First-principles data

loss of one I atom from adsorbed SiI4 to the surface, forming SiI3* and I*, on Si-terminated TaSi2(10-12) by harmonic transition-state theory on RPBE//rev-vdW-DF2 (remark: the surface itself rearranges; it probably has a faster way to split) => log10 of the backward rate constant in site⁻¹ s⁻¹ at 300 °C and unit coverages 1.5
O-transfer step from adsorbed MoOI2 to the Mo(110) surface, MoOI2* → MoI2* + O* by harmonic transition-state theory on rev-vdW-DF2 (remark: this method missed its lab check on barriers; a bond is so stretched that an adsorbate may be little more than its pieces; the saddle has no imaginary mode on a rigid slab) => log10 of the backward rate constant in site⁻¹ s⁻¹ at 300 °C and unit coverages 6.4
formation of 2 H* from surface-bound H2 on the (111) facet of Rh with 2.5 Cp rings per nm² already adsorbed, periodic surface cell of 1.57 square nanometres by harmonic transition-state theory on optB88-vdW//rev-vdW-DF2 (remark: the same calculation in rev-vdW-DF2 missed its lab check on clean surfaces' barriers) => log10 of the backward rate constant in site⁻¹ s⁻¹ at 300 °C and unit coverages 7.9, log10(reaction probability per collision from the gas) at 300 °C, site blocking by the layer ignored -0.6
elementary step SiBr3CH3* + * → SiBr3* + CH3* on W(110) by harmonic transition-state theory on RPBE//rev-vdW-DF2 (remark: the path may rise further; only an estimate, as no saddle converged; further bonds break past the saddle) => log10 of the backward rate constant in site⁻¹ s⁻¹ at 300 °C and unit coverages -0.7, log10 of the reaction probability per gas-surface collision at 300 °C -7.6